crystal; symmetry; theory; remark; energy of formation [eV/atom]
Ru3Cu; Pmm2, #25; MACE-MPA-0 (machine-learned potential); -; 0.22
PbSiCl6; Fm-3m; HSE; -; -0.99
C7H4Br2Se; P21/m, #11; rVV10; -; 0.08
CeSn; I41/amd, #141; BLYP; doubtful: it includes the strain energy of another functional's geometry; -0.39